crystal  symmetry  system  method  remark  vertical emission energy if radiative (hole capture at charge 0) [eV]  vertical photoionization energy (hole release from charge +1) [eV]
monoclinic HfO2  P2_1/c, monoclinic  V_{O} defect, O site with 3 Hf ligands, mean bond length 2.08 Å, net spin moment 1 μB when the charge is +1 and 0 μB when it is 0, metastable geometry at charge 0  DD-r2SCAN  the host also self-traps holes; such values missed their lab check  3.53  5.65